Computed values

Bi2Te3 [Pnma]
functional: r2SCAN+D3(BJ)
highest zone-center phonon frequency of the computed cell: 148.2 cm-1